DFT results

SnCdCa in P-62m, no. 189, r2SCAN lattice parameters and atomic positions / r2SCAN + Boltzmann transport with a constant mean free path (remark: not checked against measurements) / transverse orbital magnetoresistance Δρ/ρ at Bλ = 100 T nm (averaged over three axes) 3.8 % / transverse orbital magnetoresistance Δρ/ρ at Bλ = 1000 T nm (averaged over three axes) 140 % / longitudinal orbital MR (three-axis average, field × mean free path = 100 T nm) 1.2 % / longitudinal orbital MR (three-axis average, field × mean free path = 1000 T nm) 21 %
InGaZnO4 in a low-density amorphous state at 5.53 g/cm³, O atom (neighbours Ga at 1.85 Å (which has 4 O), In at 2.08 Å (5 O), In at 2.09 Å (5 O)), pristine, quenched model 3 / HSE06 ΔSCF on r2SCAN geometries (remark: not checked against measurements; a learned potential made the glass) / O 1s chemical shift in binding energy, referenced to the average of all O sites in the defect-free film 0.05 eV
CHCHCHCCH(a) → CHCHCCH(a) + CH(a), θ-CuAl2(001), Al termination / optB88-vdW//rev-vdW-DF2 (remark: the same calculation in rev-vdW-DF2 missed its lab check) / energy barrier for the surface reaction from the adsorbed initial state 1.23 eV
otherwise bare Si(001)-2×1 with a single-atomic-layer Ge termination, reaction GeH2* → GeH* + H* (decomposition of an adsorbed fragment; the group's H moves to a surface Ge atom that is bonded to its site) bridging neighbouring atoms of two dimers in one row (Ge and Ge), 2.36 nm² surface cell / r2SCAN+rVV10 (remark: not checked against measurements; the reference surface relaxed to a lower form) / reaction energy ΔE 0.02 eV / ΔE to the best-site product found -0.61 eV
Si(110) with a single hydrogen atom chemisorbed on each first-layer silicon atom, etch step (*Si)(*SiH)2SiH + HF(g) + H2O(g) → (*Si)(*SiH)SiHF + *SiH2 + H2O(g) (HF breaking the Si-Si chain bond, with H2O as the proton's relay), 1.25 nm² surface cell / RPBE//r2SCAN+rVV10 (remark: not checked against measurements) / total binding energy of the two coadsorbed reactants relative to the free molecules and surface (negative if bound) -0.26 eV / reaction energy from separated reactants to separated products 0.31 eV / reaction energy ΔEr (free reactants to adsorbed products, desorption excluded) 0.29 eV / desorption energy of the gas-phase product 0.03 eV
R3m phase of InGaZnO4 with zirconium impurities occupying 6.25% of the zinc lattice sites (7.7×10²⁰ per cm³), layered Ga/Zn ordering, periodically repeated neutral impurities, r2SCAN lattice of the pure host crystal, spin-orbit coupling not included / LAK on r2SCAN geometries (remark: the same calculation in HSE06 missed its lab check) / c-axis electron conductivity mass of the pristine host under equivalent rigid-band n-type doping 0.604 m_0 / optical effective mass perpendicular to the c axis (undoped host, rigid bands, same electron concentration) 0.456 m_0
H⁺ bound to O at the 180° (100) domain wall in orthorhombic Pca2_1 HfO2, with the tetragonal pattern reversed and the polar layers in register, charge +1, defect at (0.25, 0.75, 0.25) of the non-polar parent's cell, 3-fold O site, one defect per 51 Å² of wall, wall moving with oxygen crossing the cation plane / r2SCAN on r2SCAN+rVV10 geometries (remark: not checked against measurements) / activation energy for motion of an equal area of pristine domain wall 0.090 eV
first transition state in the aqueous cleavage of the Si-Si bond of SiHF2-SiH3 (a cluster model of silicon) by HF2⁻, 3 further explicit waters, etchant at 1 mol/L, associative path; at this point: Si-F forms / B3LYP-D4/C-PCM / Si–Si(leaving group) distance 2.329 Å / magnitude of the imaginary frequency ν‡ 73 1/cm / Si-F distance (forming bond) 2.287 Å / angle between the forming bond and the leaving-group bond 78 deg
periodic (111) heterostructure of alternating SrTiO3 and LaAlO3 perovskite layers, 3 and 1 cation planes in turn, stress-free, space group P1, pseudocubic axes a ≤ b ≤ c, single domain at 0 K and fixed strain / DFT (PBEsol) (remark: the same calculation in r2SCAN+rVV10 missed its lab check; a very soft mode makes the permittivity uncertain normal to the layers; the cell is polar, so this may be a frozen ferroelectric's response; omits the quantum motion that keeps real SrTiO3 non-polar) / minimum principal static relative permittivity 64.9 / intermediate principal static dielectric constant 69.9 / maximum static dielectric eigenvalue ε_max 82.6
(110)-oriented GaAs with a clean surface, etch step (*AsF)(*F)GaF2 → the surface without it + GaF3(g) (GaF3 leaving; once the site has reacted with 3 F2), 1.35 nm² surface cell / RPBE//r2SCAN+rVV10 (remark: not checked against measurements; the products lie above the transition state; the saddle covers only part of the step) / kinetic barrier 0.36 eV / maximum energy climb along the path through desorption, from any state to a later one 0.57 eV
gaseous (CH3)2NCH2C(CH3)OH / ωB97M-V//ωB97X-D3(BJ) (remark: not checked against measurements) / adiabatic ionisation energy to the rearranged cation 4.86 eV
beta-gallia in C2/m, no. 12, nearest-neighbor H(i)–C(O) pair, charge +3, at a 3-fold site of O, C1 but nearly Cs symmetry, local vibrational mode: the highest of 5, mainly a stretch of C-H / r2SCAN meta-GGA / Δω_harm (H→D at the defect) -813.1 1/cm / harmonic H/D frequency ratio with the defect's H replaced by D 1.362 / harmonic vibrational frequency shift on substituting ¹³C for the defect's ¹²C -8.6 1/cm
•Si≡O3 defect near the interface of SiO2 on Si-strained Si0.5Ge0.5(001), 3.6 Å into the amorphous SiO2 from interface 2, total charge 0, reaction: Si• + H2O → Si-OH + H / RPBE (remark: one path at one site in one model; an end point may not be fully relaxed; the path dips below its start; not checked against measurements) / IS energy referenced to the separated reactants, neutral dangling bond and gas-phase H2O -0.01 eV
gold (Au) in Fm-3m, no. 225 / PBEsol + non-self-consistent spin-orbit coupling on rescaled r2SCAN geometries / bulk DOS at the Fermi level 0.300 states/(eV atom)
TiSi2-type titanium digermanide, lattice parameters ordered a < b < c / r2SCAN + Boltzmann transport (remark: this method missed its lab check) / electron mean free path in the a direction at 295 K, as the ρλ product over the electron-phonon resistivity 10.0 nm / b-axis electron mean free path at 295 K, ρλ/ρph 9.64 nm / c-axis electron mean free path at 295 K, ρλ/ρph 11.5 nm / current-weighted electron MFP along a at 295 K 10.9 nm / electron mean free path along [010], weighted by contribution to the current, at 295 K 10.7 nm / current-weighted electron mean free path along the c axis at 295 K 12.6 nm
β-trisilicon tetranitride, nearest-neighbor V(Si)–C(Si) pair, charge 0, spin 1, about C1 symmetry, nucleus: C with 3 N at 1.28 to 1.43 Å, part of the defect, 3.46 Å from the atom with the most spin / HSE06 hybrid DFT (remark: the ground state is unsure) / smallest-magnitude principal component of the carbon-13 HFC tensor -0.61 MHz / ¹³C hyperfine principal value A2 (intermediate in magnitude) -1.33 MHz / principal ¹³C hyperfine coupling constant of largest magnitude -1.42 MHz / core-polarization contribution to the ¹³C isotropic hyperfine coupling constant 0.23 MHz